Calculated properties

r2SCAN gives tetragonal BaCu2InS4 (space group I-42m) an EFG tensor eigenvalue V_zz for S of -11.3 ×10²¹ V/m², an asymmetry parameter η of the S EFG tensor of 0.08, an unsigned quadrupole coupling constant (QCC) of S of 19.0 MHz and a max. NQR freq. (S) of 9.53 MHz.

r2SCAN gives tetragonal LaCuAuSn2 (space group P4/nmm) a density of states at the Fermi level with spin-orbit coupling of 0.37 per eV per atom.